DFT results

Within harmonic transition-state theory on optB88-vdW//rev-vdW-DF2, the reaction W((CH3)3CN)2(N(CH3)2)2* → W((CH3)3CN)(N(CH3)2)2* + (CH3)3CN* on W(110) (remark: the same calculation in rev-vdW-DF2 missed its lab check on barriers) is found to have a log10 of the rate constant of the forward reaction in s⁻¹ at 200 °C of 8.1, a log10 of the rate constant of the forward reaction in s⁻¹ at 300 °C of 9.0, a log10 of the rate constant of the forward reaction in s⁻¹ at 400 °C of 9.7, a log10 of the reverse reaction rate per site in s⁻¹ at unit coverages and 300 °C of -6.0 and a log₁₀ of the surface reaction probability per collision from the gas phase at 300 °C of 0.0.